## Sr₄MgTe₅ (I4/mmm, #139)
r2SCAN+rVV10 results
calculated energy gap: 1.89 eV

## TaRuIrRh (Pmmm, #47)
LDA results
near-Fermi-level density of states (DOS, window half-width ≈ 0.2 eV): 0.738 states/eV per atom
average v_F: 4.863 10⁵ m/s

## CoTe5 (P2/m), at 3 GPa
PBEsol results
remark: without LO-TO splitting
highest optical phonon frequency at Γ: 248 1/cm

## Sc₂Au₃Ag (P4mm, #99)
HSE06 results
remark: doubtful: it includes the strain energy of another functional's geometry
ΔH_f: -0.74 eV/atom

## ordered InAsS₀.₅Te₂.₅ (R3m, #160)
r2SCAN results
remark: doubtful: it includes the strain energy of another functional's geometry
ΔH_f: -0.21 eV/atom

## TiCo2Al2 (I4/mmm)
EAM (force field) results
remark: doubtful: it relaxed to a cell whose proportions differ from the given one's by over 8%
average volume per atom: 14.4 Å³/atom

## ZnIn₂HfO₆ (R3, #146)
r2SCAN results
remark: without LO-TO splitting
highest optical phonon frequency at Γ: 670 1/cm

## YAu₂Ga₃ (P6/mmm, #191)
MS2 results
remark: doubtful: it includes the strain energy of another functional's geometry
ΔH_f: -0.52 eV/atom

## Hf₃Sn (Pm3̄m, #221)
r2SCAN results
lowest zone-center optical phonon frequency (negative if imaginary): 120.5 1/cm

## ordered In₀.₄Ga₀.₂Al₀.₄As (I4̄m2, #119)
r2SCAN results
D_calc: 4.842 g/cc
average distance from each atom to its closest neighbor: 2.503 Å
cell length a: 4.127 Å
unit cell dimension c: 29.31 Å
average nearest-neighbor distance at the 4-coordinate As site: 2.533 Å

## ZrPtPdZn (Imm2)
PET-OMat-S (machine-learned potential) results
ΔH_f: -0.78 eV/atom

## CaMgHgF6 (Imm2)
PBEsol results
remark: without LO-TO splitting
highest optical phonon frequency at Γ: 400 1/cm

## Sc2C (Pnnm)
PBEsol results
D_calc: 3.425 g/cc
average distance from each atom to its closest neighbor: 2.280 Å
cell length a: 5.424 Å
b-axis lattice constant: 5.483 Å
unit cell dimension c: 3.322 Å
shortest Sc nearest-neighbor distance: 2.280 Å

## hexagonal HgO, uniaxial strain ∥ [0001]: +1.6%
B3PW91 results
calculated energy gap: 3.03 eV
experiment: unstrained HgO (Pnma): band gap 2.2 eV

## MgLaNS (R3m)
mBJ results
calculated minimum direct energy gap: 3.034 eV

## B₅N₃PAs (Imm2, #44), under 8 GPa pressure
PET-OMat-S (machine-learned potential) results
average volume per atom: 8.1 Å³/atom

## Ti₂NbSi₂ (P4/mbm, #127), uniaxially strained by +3% along [110], zero transverse strain
PBEsol results
remark: without LO-TO splitting
highest optical phonon frequency at Γ: 460 1/cm

## SnH4 (C2/c), at 2 GPa
optPBE-vdW results
lowest zone-center optical phonon frequency (negative if imaginary): 42.16 1/cm

## ordered Mg₀.₂₅Zn₀.₇₅Se₀.₂₅Te₀.₅S₀.₂₅ (Pm, #6)
PET-OMat-S (machine-learned potential) results
bulk modulus B: 45 GPa

## CsVCl₆ (F4̄3m, #216)
EV93 results
birefringence Δn (n_e − n_o): 0.000

## ZnCd₂Hg₃Te₆ (P3m1, #156)
r2SCAN results
D_calc: 6.704 g/cc
average distance from each atom to its closest neighbor: 2.792 Å
cell length a: 4.589 Å
unit cell dimension c: 22.52 Å
average nearest-neighbor distance at the 4-coordinate Zn site: 2.725 Å

## Ti₃ZnIn₂ (P4/mmm, #123)
PBEsol results
average volume per atom: 17.2 Å³/atom

## CdPbSTe (Pmm2, #25)
r2SCAN results
remark: doubtful: the gap is so narrow that the bands may be crossed or inverted
calculated energy gap: 0.12 eV

## K2PbSeTe (P21/m)
PBEsol results
average electron effective mass: 0.36 m0